According to r2SCAN shifted to the HSE06 gap, K2SrCeO4 in P2/m has an onset of direct absorption at 1 per μm of 4.39 eV, a calculated onset above band gap of 0.25 eV, an onset of direct absorption at 10 per μm of 4.75 eV, a direct absorption at 589 nm of 0.00 per μm and an efficiency of an ideal solar cell 0.5 μm thick by direct absorption of 0.0 %.
According to r2SCAN shifted to the HSE06 gap, triclinic Cu3Nb2O8 in P-1 has an onset of direct absorption at 1 per μm of 3.45 eV, a calculated onset above band gap of 0.19 eV, an onset of direct absorption at 10 per μm of 3.78 eV, a direct absorption at 589 nm of 0.00 per μm and an efficiency of an ideal solar cell 0.5 μm thick by direct absorption of 1.5 %.
According to r2SCAN+rVV10 shifted to the HSE06 gap, monoclinic C6H4Cl3CsN2O3 in P21/m has an onset of direct absorption at 1 per μm of 4.46 eV, a calculated onset above band gap of 0.00 eV, an onset of direct absorption at 10 per μm of 4.83 eV, a direct absorption at 589 nm of 0.00 per μm and an efficiency of an ideal solar cell 0.5 μm thick by direct absorption of 0.0 %.
At the r2SCAN shifted to the HSE06 gap level, Sr3WN4 in C2/c shows an onset of direct absorption at 1 per μm of 3.29 eV, a calculated onset above band gap of 0.24 eV, an onset of direct absorption at 10 per μm of 3.94 eV, a direct absorption at 589 nm of 0.00 per μm and an efficiency of an ideal solar cell 0.5 μm thick by direct absorption of 2.3 %.
According to r2SCAN shifted to the HSE06 gap, monoclinic AgZnPO4 (silver zinc phosphate) in P21/c has an onset of direct absorption at 1 per μm of 4.49 eV, a calculated onset above band gap of 0.90 eV, an onset of direct absorption at 10 per μm of 5.96 eV, a direct absorption at 589 nm of 0.00 per μm and an efficiency of an ideal solar cell 0.5 μm thick by direct absorption of 0.0 %.
According to r2SCAN+rVV10 shifted to the HSE06 gap, monoclinic Na4Cd3(CO3)4(OH)2 in P21/c has an onset of direct absorption at 1 per μm of 5.72 eV, a calculated onset above band gap of 0.91 eV, an onset of direct absorption at 10 per μm of 6.64 eV, a direct absorption at 589 nm of 0.00 per μm and an efficiency of an ideal solar cell 0.5 μm thick by direct absorption of 0.0 %.
According to r2SCAN+rVV10 shifted to the HSE06 gap, tetragonal C24H20N4 in I-42m has an onset of direct absorption at 1 per μm of 3.96 eV, a calculated onset above band gap of 0.06 eV, an onset of direct absorption at 10 per μm of 4.45 eV, a direct absorption at 589 nm of 0.00 per μm and an efficiency of an ideal solar cell 0.5 μm thick by direct absorption of 0.0 %.
According to r2SCAN shifted to the HSE06 gap, triclinic NaO6Si2Tb in P-1 (remark: 4f levels left out) has an onset of direct absorption at 1 per μm of 6.95 eV, a calculated onset above band gap of 0.95 eV, an onset of direct absorption at 10 per μm of 7.83 eV, a direct absorption at 589 nm of 0.00 per μm and an efficiency of an ideal solar cell 0.5 μm thick by direct absorption of 0.0 %.